{"compound": "amorphous InGaZnO4 (cooled at 3 K/ps)", "system": "O atom (neighbours Ga at 1.79 Å (which has 4 O), Zn at 1.90 Å (4 O), In at 2.15 Å (6 O)), defect-free, quenched sample 5, 1 eV broadening, energy scale calibrated to ZnO's measured peak", "method": "r²SCAN with a full core hole", "remark": "such values missed their lab check; a learned potential made the glass", "onset of the O K-edge absorption (where the cross-section reaches 0.25 Mb) [eV]": 532.23, "centroid of the O K-edge absorption (over 528 to 548 eV) [eV]": 538.31, "peak energy of the O K-edge absorption (1st of 2 peaks) [eV]": 534.6, "peak energy of the O K-edge absorption (2nd of 2 peaks) [eV]": 537.1}